Within DFT-LDA, CsRbInBiI6 [F-43m, #216] (remark: doubtful: the cell and its end members may not have kept one structure) is found to have a formation energy referenced to the Fm-3m phases of Cs2InBiI6 and Rb2InBiI6 of 0.008 meV/atom.